DFT results

a Σ9(114) grain boundary in Mo with S in hole 1 and S in hole 2 and S for its tight atom by PET-MAD (a learned potential) => segregation energy per defect -1.94 eV, excess volume 2.49 Å
B-decorated Co Σ5(210) grain boundary (one B in void 1, one substituting for Co at the compressed site) by PET-OMATPES (a learned potential) => segregation energy per defect -1.69 eV, boundary energy -2.42 J/m², excess volume 0.758 Å
a Σ3(112) grain boundary in Mo with its roomy atom taken out, in a 2-fold cell by PET-MAD (a learned potential) => segregation energy per defect -0.187 eV, excess volume 0.447 Å
Rh Σ11(113) grain boundary with S substituted at the tight site by PET-MAD (a learned potential) => segregation energy per defect -0.83 eV, boundary energy -0.68 J/m², excess volume 1.11 Å
P-doped Cu Σ5(310) GB (interstitial site 1) by PET-MAD (a learned potential, grain ang: 18, relaxed ang: 13) => segregation energy per defect -0.637 eV, excess volume 0.807 Å
a Σ3(111) grain boundary in Cu, second form, with O in hole 1, in a 10-fold cell by DFT-r2SCAN => segregation energy per defect -0.273 eV, boundary energy 0.00719 J/m², excess volume 0.0729 Å, specific resistance 0.2791 fΩ m²
Σ = 19 (331) boundary in copper modeled in a cell 2 times the base size with oxygen occupying interstice 1 and sulfur substituting for the small-volume boundary atom by PET-MAD (a learned potential) => segregation energy per defect -0.648 eV, excess volume 1.04 Å
(10$\bar{1}$1) grain boundary in ruthenium with carbon occupying interstitial position 3 by PET-MAD (a learned potential) => segregation energy per defect -0.456 eV, boundary energy -0.155 J/m², excess volume 0.436 Å
a Σ13(510) grain boundary in W with Si in hole 1 and Si for its tight atom by PET-MAD (a learned potential) => segregation energy per defect -1.41 eV, excess volume 1.05 Å
Ir Σ11(113) grain boundary with H at interstitial site 2 and Si substituted at the loose site by PET-MAD (a learned potential) => segregation energy per defect -0.408 eV, boundary energy -0.608 J/m², excess volume 1.49 Å
(10$\bar{1}$1) grain boundary in ruthenium with oxygen replacing the host atoms at both the open site and the compact site by PET-MAD (a learned potential) => segregation energy per defect -1.67 eV, boundary energy -3.66 J/m², excess volume 1.17 Å
Σ5(310) grain boundary in Mo with C at interstitial site 1 and substitutional S at the tight site by PET-MAD (a learned potential) => segregation energy per defect -1.91 eV, excess volume 1.25 Å
a (20-23) grain boundary in Ru with O in hole 1 and S for its roomy atom and its tight atom taken out by PET-MAD (a learned potential) => segregation energy per defect -1.68 eV, boundary energy 0.0348 J/m², excess volume 1.04 Å
Σ17(410) grain boundary in Cu with a vacancy at the loose site and substitutional S at the tight site by PET-MAD (a learned potential) => segregation energy per defect -0.473 eV, excess volume 1.26 Å
O-doped Rh Σ5(210) GB (interstitial site 1) by PET-MAD (a learned potential) => segregation energy per defect -1.16 eV, boundary energy 0.221 J/m², excess volume 0.941 Å
Mo Σ13(510) GB with interstitial C at site 1 by PET-MAD (a learned potential) => segregation energy per defect -2.19 eV, excess volume 0.277 Å
a Σ5(310) grain boundary in W with B in hole 1, in a 3-fold cell by PET-MAD (a learned potential) => segregation energy per defect -4.01 eV, excess volume 0.387 Å
(10$\bar{1}$1) grain boundary in ruthenium with boron occupying interstitial position 1 by PET-MAD (a learned potential, grain ang: 20, relaxed ang: 14) => segregation energy per defect -1.12 eV, boundary energy -0.967 J/m², excess volume 0.501 Å
S-doped Ru (11$\bar{2}$3) grain boundary (dopant at interstitial position 2, large-volume Ru site vacant) by LDA (Quantum ESPRESSO, on a learned potential's structure) => segregation energy per defect -2.99 eV, boundary energy 0.44 J/m²
Σ3(111) grain boundary in Mo with O in hole 1 and S in hole 3 and its roomy atom taken out and S for its tight atom by PET-MAD (a learned potential) => segregation energy per defect -1.74 eV, boundary energy -2.21 J/m², excess volume 2.56 Å
(20$\bar{2}$3) ruthenium grain boundary with carbon and sulfur in interstices 2 and 3, respectively, and a second sulfur atom replacing the compressed host atom by PET-MAD (a learned potential) => segregation energy per defect -0.588 eV, excess volume 1.17 Å
second variant of the Σ17(223) grain boundary in copper with one silicon atom in each of interstices 1 and 2 by r²SCAN (our DFT code, relaxing) => segregation energy per defect -0.0165 eV, boundary energy 0.895 J/m², excess volume 1.05 Å, specific resistance 0.5059 fΩ m²
a Σ3(112) grain boundary in Ir with O in hole 1 by PET-MAD (a learned potential) => segregation energy per defect -1.57 eV, excess volume 0.564 Å
a Σ5(210) grain boundary in Ir with Cl for its roomy atom by PET-MAD (a learned potential) => segregation energy per defect -1.86 eV, excess volume 1.61 Å
a Σ5 twist (100) grain boundary in Cu with its tight atom taken out by LDA (VASP, on a learned potential's structure) => segregation energy per defect -0.0722 eV, boundary energy 1.57 J/m²
Σ19(331) grain boundary in rhodium with interstitial hydrogen at site 2 and silicon replacing the host atom at the compressed site by PET-MAD (a learned potential) => segregation energy per defect -0.187 eV, excess volume 1.06 Å
Σ13(134) boundary of Cu with C segregated to both interstitial position 1 and the compact substitutional site by DFT-r2SCAN => segregation energy per defect -1.31 eV, boundary energy -0.326 J/m², excess volume 0.622 Å
Σ5(210) rhodium grain boundary with phosphorus segregated to interstitial site 1 in a 2-fold supercell by LDA (VASP, on a learned potential's structure) => segregation energy per defect -2.13 eV, boundary energy 0.651 J/m²
Co Σ11(113) GB + S (interstitial, site 1) by PET-OMATPES (a learned potential) => segregation energy per defect -0.505 eV, boundary energy -0.21 J/m², excess volume 1.15 Å
a (10-13) grain boundary in Ru with its tight atom taken out by PET-MAD (a learned potential, grain ang: 16, relaxed ang: 12) => segregation energy per defect -0.327 eV, boundary energy 2.01 J/m², excess volume 0.512 Å
Cu Σ11(113) GB + B_i (site 1) + Si_Cu (tight site) by r²SCAN (our DFT code, relaxing) => segregation energy per defect -0.228 eV, boundary energy -0.33 J/m², excess volume 1.68 Å, specific resistance 0.9088 fΩ m²
Σ17(530) grain boundary in W with Cl in hole 1 and Cl for its tight atom by PET-MAD (a learned potential) => segregation energy per defect -3.36 eV, boundary energy -1.21 J/m², excess volume 1.48 Å